Calculated properties

Task: estimate the r²SCAN result for CsOsRhP2 (space group I-4m2).
Answer: lightness (L*) 69, a* (CIELAB colour) 1, colour coordinate b* -1 and C* 2

Task: estimate the r²SCAN result for Al4GaV4 (space group I4/mmm).
Answer: elastic shear modulus 80.1 GPa, elastic modulus 193 GPa, Poisson's ratio 0.21, mass per unit volume 4.79 g cm⁻³, incompressibility K 110 GPa and universal anisotropy index (5G_V/G_R + K_V/K_R − 6) 0.40